First-principles data

ordered PbHf0.75Zr0.25S3 (space group Pm) by PET-OMAD-S+D3(BJ) (machine-learned potential) → Voigt–Reuss–Hill shear modulus 27.46 GPa, modulus of elasticity (Hill average) 66.60 GPa, ω_max(Γ) of the simulation cell 338.0 cm-1, mixing enthalpy with respect to Pnma PbZrS3 and Pnma PbHfS3 0.037 meV per atom, Poisson's ratio (Hill) 0.213, aggregate compressional wave velocity V_P 3.241 km s⁻¹